Calculated properties

| Crystal | Space group | Theory | DOS near EF (about ±0.4 eV) [states/eV per atom] |
|---|---|---|---|
| Cu3Ge | P-6m2 | PBEsol | 0.336 |